According to DFT (PBEsol), a 2-atom Ag cluster on Ru(0001), with a full layer of H in fcc hollows (lowest form found, unreacted with the surface) (remark: the same calculation in r2SCAN+rVV10 missed its lab check) has a binding energy per atom against isolated adatoms (positive if bound) of 0.13 eV, an energy to detach one atom as an isolated adatom of 0.26 eV, an energy per atom relative to the bulk metal of 0.99 eV and a binding energy per atom against free atoms (positive if bound) of 2.10 eV.